First-principles data

CuInCr4S8 in F-43m, at 600 K / DFT (r2SCAN) / heat-carrier mean free path (median) 78 nm / median v_g of heat-carrying phonons 2.9 km/s / median relaxation time of heat-carrying phonons 21 ps
FeTiF6 in P-1, at 300 K / r²SCAN+U / heat-carrier mean free path (median) 5.9 nm / median v_g of heat-carrying phonons 2.7 km/s / median relaxation time of heat-carrying phonons 2.3 ps
rhombohedral VCrMn2Se6 in No. 146, temp. 600 K / DFT (r2SCAN) / heat-carrier mean free path (median) 18 nm / median v_g of heat-carrying phonons 2.3 km/s / median relaxation time of heat-carrying phonons 7.5 ps
rhombohedral AlInO3 in No. 148, temp. 600 K / DFT (r2SCAN) / heat-carrier mean free path (median) 35 nm / median v_g of heat-carrying phonons 3.9 km/s / median relaxation time of heat-carrying phonons 7.2 ps
YAlO3 in Pnma, at 600 K / DFT (r2SCAN) / heat-carrier mean free path (median) 27 nm / median v_g of heat-carrying phonons 4.2 km/s / median relaxation time of heat-carrying phonons 5.3 ps
cubic AlZnIrTi in No. 216, temp. 600 K / DFT (r2SCAN) / heat-carrier mean free path (median) 8.6 nm / median v_g of heat-carrying phonons 2.6 km/s / median relaxation time of heat-carrying phonons 3.4 ps
inverse spinel Ga2CoO4 in No. 74, temp. 300 K / r²SCAN+U / heat-carrier mean free path (median) 180 nm / median v_g of heat-carrying phonons 3.9 km/s / median relaxation time of heat-carrying phonons 38 ps
orthorhombic AlCa3N3 in No. 64, temp. 600 K / DFT (r2SCAN) / heat-carrier mean free path (median) 11 nm / median v_g of heat-carrying phonons 3.7 km/s / median relaxation time of heat-carrying phonons 2.5 ps
monoclinic InTeI in No. 14, temp. 300 K / r²SCAN+rVV10 / heat-carrier mean free path (median) 10 nm / median v_g of heat-carrying phonons 1.1 km/s / median relaxation time of heat-carrying phonons 9.6 ps
monoclinic CuY2P2O in No. 12, temp. 600 K / DFT (r2SCAN) / heat-carrier mean free path (median) 15 nm / median v_g of heat-carrying phonons 2.8 km/s / median relaxation time of heat-carrying phonons 4.1 ps
monoclinic TiSe3 in No. 11, temp. 600 K / r²SCAN+rVV10 / heat-carrier mean free path (median) 8.3 nm / median v_g of heat-carrying phonons 2.2 km/s / median relaxation time of heat-carrying phonons 3.5 ps
monoclinic RhAsP in No. 14, temp. 600 K / DFT (r2SCAN) / heat-carrier mean free path (median) 63 nm / median v_g of heat-carrying phonons 3.3 km/s / median relaxation time of heat-carrying phonons 16 ps